DFT results

Crystal, System, Theory, Remark, Result
SiO2 layer on Si(001) (model no. 3), "Si dangling bond (backed by three Si, a centre of the Pb family) near the interface, 0.9 Å into the Si from interface 1, total charge 0, reaction: Si-H + HF → Si-F + H2", r²SCAN+rVV10, one path at one site in one model; not checked against measurements, energy of the initial state relative to the neutral passivated site alone and HF in the gas -0.48 eV; energy of the transition state relative to the neutral passivated site alone and HF in the gas 1.05 eV; reaction energy from separated reactants to separated products -1.01 eV
Si dangling bond back-bonded to two Si and one O near the HfSiO4/Si(001) interface, "0.6 Å into the Si from interface 2, the lower (001) face of Si against HfSiO4, total charge 0, reaction: Si-H + HF → Si-F + H2", r²SCAN+rVV10, one path at one site in one model; an end point may not be fully relaxed; not checked against measurements, energy of the initial state relative to the neutral passivated site alone and HF in the gas -0.47 eV; energy of the final state relative to the neutral passivated site alone and HF in the gas -1.25 eV; reaction energy from separated reactants to separated products -1.31 eV